DFT results

crystal, system, method, remark, result
unsupported (111) nanosheet comprising 5 cationic layers of orthorhombic Pca21-Hf0.5Zr0.5O2, "polar axis c, Hf and Zr in alternate planes, with 3 H2O taken up on each face and 1 × (H⁺ taken off on the positive face and H⁺ added on the negative face) per 45 Å² cell", r2SCAN+rVV10, not checked against measurements, mean bond length in cation layer 1 (counted from the polarization's positive face) 2.139 Å; mean bond length in cation layer 2 (counted from the polarization's positive face) 2.136 Å; mean bond length in cation layer 3 (counted from the polarization's positive face) 2.139 Å; mean bond length in cation layer 4 (counted from the polarization's positive face) 2.138 Å; mean bond length in cation layer 5 (counted from the polarization's positive face) 2.140 Å
free-standing (011) slab of monoclinic (P21/c) ZrO2 with 12 cation layers, bare, r2SCAN+rVV10, not checked against measurements, "mean bond length in cation layer 1 (counted from the surface, mean of both faces) 2.078 Å; mean bond length in cation layer 2 (counted from the surface, mean of both faces) 2.138 Å; mean bond length in cation layer 3 (counted from the surface, mean of both faces) 2.141 Å; mean bond length in cation layer 4 (counted from the surface, mean of both faces) 2.145 Å; mean bond length in cation layer 5 (counted from the surface, mean of both faces) 2.143 Å; mean bond length in cation layer 6 (counted from the surface, mean of both faces) 2.143 Å"